orthorhombic Ni3Cs2Te4 (space group Fmmm, #69) by r²SCAN+rVV10 -> computed smallest same-k valence-to-conduction gap with SOC 0.72 eV
Cs2RbSn2Br7 (space group I4/mmm) by r²SCAN+rVV10 -> computed smallest same-k valence-to-conduction gap with SOC 0.84 eV
cubic HgCa3F8 (space group Pm-3m, #221) by r2SCAN meta-GGA -> computed smallest same-k valence-to-conduction gap with SOC 3.90 eV
Ra2Ca2Sb2O (space group I4/mmm) by r²SCAN+rVV10 -> computed smallest same-k valence-to-conduction gap with SOC 0.49 eV
cubic SnNa8Sb4 (space group Fd-3m, #227) by r²SCAN+rVV10 -> computed smallest same-k valence-to-conduction gap with SOC 0.32 eV
BaCdPoO (space group P63mc) by r²SCAN+rVV10 -> computed smallest same-k valence-to-conduction gap with SOC 0.56 eV
(C10H10N2I)(PF6) (space group C2/m) by r²SCAN+rVV10 -> computed smallest same-k valence-to-conduction gap with SOC 3.69 eV
orthorhombic PbRbCs2Br5 (space group Immm, #71) by r²SCAN+rVV10 -> computed smallest same-k valence-to-conduction gap with SOC 2.49 eV